SiO2(101) (α-cristobalite, 4.9 single silanols/nm²), band of the rock of CH3 bonded to Si (mixed with the antisymmetric Si-C stretch of CH3 bonded to Si; the 2nd highest in wavenumber of 3 such; 2 modes per cell) at the reacting site before the step O-SiMe3* + SiH2(NEt2)2 → O-SiH2(NEt2)* + SiMe3(NEt2) (earlier: SiMe3(NMe2) binds at O-H and loses NMe2 as HNMe2), A_cell = 1.6 nm²
functional: GGA-PBEsol
remark: not checked against measurements; rough, from few k-points
infrared intensity (per cell, summed over both in-plane directions): 96 km/mol